DFT results

[r2SCAN+U] trigonal K2ZrV2O8 (space group P-3m1, #164), ISPIN = 1: formation energy per atom = -2.7 eV atom⁻¹
[PBE0] monoclinic Ba3Ga3N5 (space group C2/c, #15): formation energy per atom = -0.6 eV atom⁻¹
[DFT-HSE06] rhombohedral CdBe3Se4 (space group R3m, #160): atomic volume = 20 Å^3/atom
[strained cells' stresses (r2SCAN)] monoclinic Ba2Bi2O5 (space group P21/c, #14): longitudinal (P-wave) modulus fed into AMSET = 82 GPa
[DFT-r2SCAN] monoclinic lanthanum magnesium titanate (space group P21/c, #14): K0 = 158 GPa
[r2SCAN+rVV10] monoclinic In2SnSe4 (space group C2/m, #12): total magnetic moment per atom = 0.0 μB/atom
[Boltzmann equation in r2SCAN] rhombohedral ordered In1.5Ga0.5O3 (space group R-3, #148): relative coherence contribution to the lattice thermal conductivity at 300 K (BTE, r2SCAN) = 5.28 %, κL,max/κL,min at 300 K (r2SCAN, BTE) = 1.19, smallest eigenvalue of the κL tensor at 300 K (r2SCAN-BTE) = 10.46 W/mK, average phonon broadening relative to mode frequency at 300 K from the BTE with the r2SCAN functional = 1.96 %, orientationally averaged κ_lat at 300 K from r2SCAN = 11.78 W/mK
[DFT-r2SCAN] MgMoF6 (space group R-3) (remark: the magnetic order is undecided): largest atomic magnetic moment = 1.10 μB, saturation magnetic polarisation Js = 0.22 T, ferromagnetic stabilization energy relative to the lowest competing magnetic order = 1 meV per magnetic atom
[Slack's formula on r2SCAN+rVV10's elastic constants] triclinic Ag2CdSiTe3Se (space group P1, #1): lattice thermal conductivity estimated with the Slack equation at 300 K = 0.7 W/mK
[TASK] cubic perovskite strontium tin oxide: theoretical Eg^dir − Eg (TASK) = 0.87 eV
[DFT-r2SCAN] tetragonal CaZnBi2(101) surface (space group I4/mmm, #139) (remark: perhaps lowered by a distortion): specific surface energy = 0.4 J m-2
[DFT-HSE06] orthorhombic Sr3Al2N4 (space group Pnna, #52): theoretical direct band gap = 3.12 eV, theoretical SOC-corrected band gap = 3.05 eV, ρ = 4.41 g/cm3, signed distance to the hull of all other phases (positive above) = -29 meV/atom; vs measured: Sr3Al2N4 (orthorhombic): density = 4.38 g/cm³ (single crystal, calculated from lattice parameters)
[Boltzmann equation in PBEsol] tetragonal ordered AlSb0.5As0.5 (space group I-42d, #122), temperature: 300: average lattice thermal conductivity at 300 K from the Boltzmann transport equation (PBEsol) = 29.92 W/mK, PBEsol Boltzmann-transport lattice thermal conductivity κl along the lowest-κ direction at 300 K = 28.16 W/mK, κL,max/κL,min at 300 K from the PBEsol phonon BTE = 1.09, average phonon linewidth-to-frequency ratio at 300 K from the Boltzmann transport equation with PBEsol = 0.32 %, relative contribution of phonon coherences to the lattice thermal conductivity at 300 K (BTE, PBEsol) = 0.59 %
[r2SCAN+rVV10] monoclinic Ag2HgGeS4 (space group Pc, #7): ρ = 5.63 g/cm3, signed distance to the hull of all other phases (positive above) = -6 meV/atom, cohesive energy per atom = 3.22 eV atom⁻¹; vs measured: Ag2HgGeS4 (orthorhombic): density = 5.629 g/cm³ (X-ray density)
[DFT-r2SCAN] NaGe2N3 (space group Cmc21): lattice thermal conductivity along the most conductive direction at 300 K (BTE, r2SCAN) = 32.78 W/mK
[DFT-r2SCAN] tetragonal TiTa3C4 (space group I4/mmm, #139): total magnetic moment per atom = 0.0 μB/atom
[DFT-r2SCAN] tetragonal Sc2CuGa8(112) surface (space group P4/mmm, #123): work function Φ = 4.2 eV
[DFT-r2SCAN] monoclinic TiNb2C2(10-1) surface (space group C2/c, #15): specific surface energy = 2.0 J m-2
[HSE06 with spin-orbit coupling] tetragonal ZrMoAl6 (space group P4/mmm, #123): Eg (HSE06+SOC) = 0.00 eV, E_inv (HSE06, negative for inverted bands) = -2.69 eV
[r2SCAN with the coupling to phonons] Nb3GaN (space group Cmcm): Sommerfeld constant from r2SCAN with any spin-orbit coupling correction included = 8.32 mJ/(mol K²)
[G0W0 with spin-orbit coupling] monoclinic Ba2SiSe4 (space group P21/m, #11): theoretical energy gap = 4.0 eV
[Boltzmann equation in r2SCAN+rVV10] monoclinic Sr3Al2As4 (space group C2/c, #15): relative coherence contribution to the lattice thermal conductivity at 300 K (BTE, r2SCAN) = 8.53 %, κL,max/κL,min at 300 K (r2SCAN, BTE) = 1.34, smallest eigenvalue of the κL tensor at 300 K (r2SCAN-BTE) = 1.66 W/mK, average phonon broadening relative to mode frequency at 300 K from the BTE with the r2SCAN functional = 1.31 %, orientation-averaged phonon thermal conductivity at 300 K from r²SCAN Boltzmann transport calculations = 2.04 W/mK
[r2SCAN+DMFT at 600 K with a fixed double counting] Co5Al6 (space group Immm): change in resistivity ρ on lowering the assumed scattering rate from Γ to Γ/10 = 86 %
[DFT-r2SCAN] tetragonal Pt8Zn (space group I4/mmm, #139): shear modulus G = 79 GPa, Young's modulus = 214 GPa